Computed values

Task: estimate the r2SCAN+U and HSE06 result for monoclinic YTiSi$_2$O$_7$ in C2.
Answer: highest electromechanical coupling k² in the thickness-shear mode 10.3 %, maximum effective transverse piezoelectric coefficient e$_{31}$,f 0.84 C/m2 and maximum thin-film energy harvesting figure of merit 7.2 GPa

Task: estimate the r2SCAN+rVV10 and r2SCAN result for Ag3CuIn4Te8 in P-4.
Answer: highest electromechanical coupling k² in the thickness-shear mode 0.3 %, maximum effective transverse piezoelectric coefficient e$_{31}$,f 0.09 C/m2 and maximum thin-film energy harvesting figure of merit 0.07 GPa

Q: What does r²SCAN give for orthorhombic LuY$_7$O$_{12}$ in I2$_1$2$_1$2$_1$?
A: The highest electromechanical coupling k² in the thickness-shear mode is 0.0 %, the maximum effective transverse piezoelectric coefficient e$_{31}$,f is 0.02 C/m2 and the maximum thin-film energy harvesting figure of merit is 0 GPa.

Task: estimate the r2SCAN+U and HSE06 result for triclinic Ti$_2$V$_2$O$_7$ in P1.
Answer: highest electromechanical coupling k² in the thickness-shear mode 2.6 %, maximum effective transverse piezoelectric coefficient e$_{31}$,f 0.74 C/m2 and maximum thin-film energy harvesting figure of merit 4.5 GPa

Q: What does r²SCAN give for BaInGaF6 in P3m1?
A: The highest electromechanical coupling k² in the thickness-shear mode is 13.2 %, the maximum effective transverse piezoelectric coefficient e$_{31}$,f is 1.52 C/m2 and the maximum thin-film energy harvesting figure of merit is 9.0 GPa.

Q: What does r²SCAN give for LiNbO3-type ZnSnO3 in R3c?
A: The highest electromechanical coupling k² in the thickness-shear mode is 2.4 %, the maximum effective transverse piezoelectric coefficient e$_{31}$,f is 0.64 C/m2 and the maximum thin-film energy harvesting figure of merit is 2.1 GPa.

Task: estimate the r²SCAN result for monoclinic ZnSnAsP in Cc.
Answer: highest electromechanical coupling k² in the thickness-shear mode 0.1 %, maximum effective transverse piezoelectric coefficient e$_{31}$,f 0.09 C/m2 and maximum thin-film energy harvesting figure of merit 0.1 GPa

Task: estimate the r2SCAN+rVV10 and r2SCAN result for trigonal WMo$_3$Te$_2$Se$_6$ in P3m1.
Answer: highest electromechanical coupling k² in the thickness-shear mode 0.1 %, maximum effective transverse piezoelectric coefficient e$_{31}$,f 0.11 C/m2 and maximum thin-film energy harvesting figure of merit 0.07 GPa

Task: estimate the r2SCAN+rVV10 and r2SCAN result for triclinic BiAs$_2$S$_4$ in P1.
Answer: highest electromechanical coupling k² in the thickness-shear mode 28.3 %, maximum effective transverse piezoelectric coefficient e$_{31}$,f 1.07 C/m2 and maximum thin-film energy harvesting figure of merit 5.5 GPa

Task: estimate the r2SCAN+U and HSE06 result for NiNbO4 in I41md.
Answer: highest electromechanical coupling k² in the thickness-shear mode 0.7 %, maximum effective transverse piezoelectric coefficient e$_{31}$,f 0.49 C/m2 and maximum thin-film energy harvesting figure of merit 0.86 GPa

Q: What does r²SCAN give for CuGe2P3 in Cc?
A: The highest electromechanical coupling k² in the thickness-shear mode is 0.4 %, the maximum effective transverse piezoelectric coefficient e$_{31}$,f is 0.26 C/m2 and the maximum thin-film energy harvesting figure of merit is 0.45 GPa.

Task: estimate the r2SCAN+U and HSE06 result for ZnCoCr4O8 in F-43m.
Answer: highest electromechanical coupling k² in the thickness-shear mode 0.0 %, maximum effective transverse piezoelectric coefficient e$_{31}$,f 0.02 C/m2 and maximum thin-film energy harvesting figure of merit 0.01 GPa

Q: What does r²SCAN give for tetragonal Li$_2$SrGeS$_4$ in I$\bar{4}$2m?
A: The highest electromechanical coupling k² in the thickness-shear mode is 2.8 %, the maximum effective transverse piezoelectric coefficient e$_{31}$,f is 0.46 C/m2 and the maximum thin-film energy harvesting figure of merit is 2.4 GPa.

Task: estimate the r2SCAN+rVV10 and r2SCAN result for SiTe in Cmc21.
Answer: highest electromechanical coupling k² in the thickness-shear mode 3.5 %, maximum effective transverse piezoelectric coefficient e$_{31}$,f 0.29 C/m2 and maximum thin-film energy harvesting figure of merit 0.94 GPa

Task: estimate the r²SCAN result for BaAlSiH in P3m1.
Answer: highest electromechanical coupling k² in the thickness-shear mode 0.7 %, maximum effective transverse piezoelectric coefficient e$_{31}$,f 0.37 C/m2 and maximum thin-film energy harvesting figure of merit 0.85 GPa

Q: What does r²SCAN give for rhombohedral ZnAl$_4$As$_4$Se in R3m?
A: The highest electromechanical coupling k² in the thickness-shear mode is 0.1 %, the maximum effective transverse piezoelectric coefficient e$_{31}$,f is 0.07 C/m2 and the maximum thin-film energy harvesting figure of merit is 0.1 GPa.

Q: What does r2SCAN+rVV10 and r2SCAN give for AgIn4AlSe8 in P-42m?
A: The highest electromechanical coupling k² in the thickness-shear mode is 3.3 %, the maximum effective transverse piezoelectric coefficient e$_{31}$,f is 0.31 C/m2 and the maximum thin-film energy harvesting figure of merit is 1.1 GPa.

Task: estimate the r2SCAN+rVV10 and r2SCAN result for orthorhombic Sr$_2$MgBi$_2$ in Cmc2$_1$.
Answer: highest electromechanical coupling k² in the thickness-shear mode 13.5 %, maximum effective transverse piezoelectric coefficient e$_{31}$,f 0.87 C/m2 and maximum thin-film energy harvesting figure of merit 4.9 GPa

Q: What does r2SCAN+rVV10 and r2SCAN give for Zn2SiTe4 in I-42m?
A: The highest electromechanical coupling k² in the thickness-shear mode is 0.2 %, the maximum effective transverse piezoelectric coefficient e$_{31}$,f is 0.07 C/m2 and the maximum thin-film energy harvesting figure of merit is 0.06 GPa.

Q: What does r²SCAN give for hexagonal AgCuSc$_2$O$_4$ in P$\bar{6}$m2?
A: The highest electromechanical coupling k² in the thickness-shear mode is 0.0 %, the maximum effective transverse piezoelectric coefficient e$_{31}$,f is 0.03 C/m2 and the maximum thin-film energy harvesting figure of merit is 0.01 GPa.

Q: What does r²SCAN give for Zn2In2O5 in R3m?
A: The highest electromechanical coupling k² in the thickness-shear mode is 0.4 %, the maximum effective transverse piezoelectric coefficient e$_{31}$,f is 0.21 C/m2 and the maximum thin-film energy harvesting figure of merit is 0.5 GPa.

Task: estimate the r2SCAN+rVV10 and r2SCAN result for orthorhombic CsHoSiS$_4$ in P2$_1$2$_1$2$_1$.
Answer: highest electromechanical coupling k² in the thickness-shear mode 0.0 %, maximum effective transverse piezoelectric coefficient e$_{31}$,f 0.04 C/m2 and maximum thin-film energy harvesting figure of merit 0.02 GPa

Task: estimate the r2SCAN and PBEsol+U result for monoclinic Zn$_4$MnSe$_5$ in Cm.
Answer: highest electromechanical coupling k² in the thickness-shear mode 0.0 %, maximum effective transverse piezoelectric coefficient e$_{31}$,f 0.03 C/m2 and maximum thin-film energy harvesting figure of merit 0.01 GPa

Q: What does r²SCAN give for rhombohedral Mg$_2$ZnTeO$_6$ in R3?
A: The highest electromechanical coupling k² in the thickness-shear mode is 9.3 %, the maximum effective transverse piezoelectric coefficient e$_{31}$,f is 0.87 C/m2 and the maximum thin-film energy harvesting figure of merit is 8.6 GPa.

Q: What does r²SCAN give for orthorhombic Zn$_3$Ti$_2$O$_7$ in Cmc2$_1$?
A: The highest electromechanical coupling k² in the thickness-shear mode is 27.4 %, the maximum effective transverse piezoelectric coefficient e$_{31}$,f is 3.40 C/m2 and the maximum thin-film energy harvesting figure of merit is 13.8 GPa.

Q: What does r²SCAN give for rhombohedral BiGa$_3$(BO$_3$)$_4$ in R32?
A: The highest electromechanical coupling k² in the thickness-shear mode is 2.4 %, the maximum effective transverse piezoelectric coefficient e$_{31}$,f is 0.74 C/m2 and the maximum thin-film energy harvesting figure of merit is 5.0 GPa.

Task: estimate the r²SCAN result for SrPbGeO4 in P212121.
Answer: highest electromechanical coupling k² in the thickness-shear mode 1.9 %, maximum effective transverse piezoelectric coefficient e$_{31}$,f 0.37 C/m2 and maximum thin-film energy harvesting figure of merit 0.9 GPa

Q: What does r²SCAN give for MgCdS2 in I-42d?
A: The highest electromechanical coupling k² in the thickness-shear mode is 4.7 %, the maximum effective transverse piezoelectric coefficient e$_{31}$,f is 0.32 C/m2 and the maximum thin-film energy harvesting figure of merit is 1.5 GPa.

Task: estimate the r²SCAN result for monoclinic TeSe$_3$O$_9$ in Cc.
Answer: highest electromechanical coupling k² in the thickness-shear mode 10.6 %, maximum effective transverse piezoelectric coefficient e$_{31}$,f 0.51 C/m2 and maximum thin-film energy harvesting figure of merit 2.0 GPa

Task: estimate the r2SCAN+U and HSE06 result for triclinic BaCoRhO$_6$ in P1.
Answer: highest electromechanical coupling k² in the thickness-shear mode 1.2 %, maximum effective transverse piezoelectric coefficient e$_{31}$,f 0.55 C/m2 and maximum thin-film energy harvesting figure of merit 1.7 GPa

Task: estimate the r²SCAN result for 24R-silicon carbide.
Answer: highest electromechanical coupling k² in the thickness-shear mode 0.0 %, maximum effective transverse piezoelectric coefficient e$_{31}$,f 0.03 C/m2 and maximum thin-film energy harvesting figure of merit 0.01 GPa

Task: estimate the r²SCAN result for rhombohedral Ti$_2$FeNiSb$_2$ in R3m.
Answer: highest electromechanical coupling k² in the thickness-shear mode 9.1 %, maximum effective transverse piezoelectric coefficient e$_{31}$,f 1.85 C/m2 and maximum thin-film energy harvesting figure of merit 11.7 GPa